Simulation summary

With SCAN, we obtain for orthorhombic HfTi2VO8 [C222] (+1.6% (100) biaxial strain) a maximum local spin moment of 0.946 μB. With rMS-RPBEl, we obtain for GdAgOSe [P4/nmm] a maximum local spin moment of 6.808 μB. Calculations on trigonal CsMoSO6 [P312] with SCAN yield a maximum local spin moment of 0.809 μB. With HSE, we obtain for tetragonal Ta2VO6 [P42/mnm] (+2% (001) biaxial strain) (remark: not the ground state) a maximum local spin moment of 2.132 μB and a median photon energy hν for optical transitions of 6.327 eV. Calculations on alpha-TeVO4 (+1.5% (100) biaxial strain) with HSEsol yield a maximum local spin moment of 1.030 μB. With AM05, we obtain for hexagonal W2Fe3Si [P63/mmc] (120-degree spin ordering) a maximum local spin moment of 0.959 μB and a relative energy ΔE (FM start = 0) of 73.73 meV per Fe atom. Calculations on SrCoGaO6 [P-31m] with v2-sregTM yield a maximum local spin moment of 1.079 μB. Calculations on VNiCl4I2 [C2/m] with HSE yield a maximum local spin moment of 1.780 μB. Calculations on monoclinic BaTi2AlO6 [Cm] (+2% strain applied along the [001] axis) with HSE yield a maximum local spin moment of 0.884 μB. Calculations on KUF6 [R-3] with BLYP+U yield a maximum local spin moment of 1.095 μB. Calculations on a 2D slab of TiCl3 with r²SCAN yield a maximum local spin moment of 0.885 μB. With r²SCAN, we obtain for MnZnGa4O8 [F-43m] (-2% biaxial strain in the (111) plane) a maximum local spin moment of 4.445 μB, a strain energy of 10.13 meV/atom and an average in-plane normal stress (+ tensile, − compressive) of -7.691 GPa.